DFT results

| compound | symmetry | system | theory | remark | result |
|---|---|---|---|---|---|
| PSbSr₃ | Pmmn | - | r2SCAN | - | mass density 3.999 g/cm³; average nearest-neighbor distance 3.129 Å; a-axis length 4.736 Å; lattice parameter b 7.544 Å; c-axis lattice parameter 9.661 Å; average nearest-neighbor distance around P (CN = 7) 3.119 Å |
| chromium aluminum carbide (Cr₂AlC) | R-3m | (11-20)-oriented surface, 7.0 Å film | LDA | - | net spin moment 0.8 μB per atom |
| strontium palladium phosphide (Sr₂Pd₄P₃) | I-4m2 | (100)-oriented surface, 4.2 Å film | HLE17 | - | density of states N(E) averaged over approximately E_F ± 0.2 eV 0.600 states/eV per atom |
| Hf4C2AsSe | P-6m2 | - | PET-OMAD-S (machine-learned potential) | - | mean atomic volume 15 Å3/atom |
| MnCoPt2Ni2 | P2/m | (001) surface, 12.7 Å film | LDA | - | work function 5.2 eV |
| barium strontium hafnium selenide (BaSrHfSe₄) | Pm | - | LDA | doubtful: it includes the strain energy of another functional's geometry | excess enthalpy over a mechanical mixture of P21/m Ba₂HfSe₄ and P21/m Sr₂HfSe₄ 11.71 meV per atom |
| palladium copper phosphide (Pd₇CuP₂) | I4/mmm | (100)-oriented surface, 7.8 Å film | PBEsol | - | E_surf 1.5 J/m2 |
| Ge₂PbSiSn₄ | Cm | - | PET-OMat-S (machine-learned potential) | - | mean atomic volume 32 Å3/atom |